Simulation summary

crystal, case, theory, remark, ¹¹⁵In quadrupolar coupling constant C_Q [MHz], asymmetry ηQ of the quadrupole coupling tensor
non-crystalline In-Ga oxide of metal composition In:Ga = 1:2, "In atom (with a share of the trapped electrons; neighbours O at 2.12, 2.14 and 2.16 Å; nearest metal Ga at 2.74 Å; 1.78 Å from the defect) at an O vacancy (charge 0; the missing O was bonded to 2 In and 1 Ga; nearest metals In at 1.8 Å, Ga at 1.8 Å, In at 2.5 Å, Ga at 3.6 Å and Ga at 3.6 Å)", LAK on r²SCAN geometries, "such values missed their lab check, which had only other elements; a learned potential made the glass", -274, 0.51